Calculated properties

With ωB97X-D3(BJ), we obtain for gaseous InCl2(dmp)⁺ (doublet, cation of: dichloro(3-dimethylaminopropyl)indium) a Cl–In–Cl valence angle of 136 °, a min ∠Cl-In-N of 108 ° and a largest chlorine–indium–nitrogen bond angle of 110 °.